gaseous Al(OAc) (name: (acetato)aluminium) was studied in ωB97M-V//ωB97X-D3(BJ), where its energy change of the cation on relaxation from the neutral geometry equals -0.33 eV.